DFT results

compound  case  method  remark  excess energy over the rutile end members, 0.75 TiO₂ + 0.25 SnO₂ [meV per formula unit]
rutile-based superlattice of TiO₂ and SnO₂ layered parallel to the (100) plane  repeating sequence of 3 then 1 cation planes, unstressed cell  LDA  not checked against measurements  52.9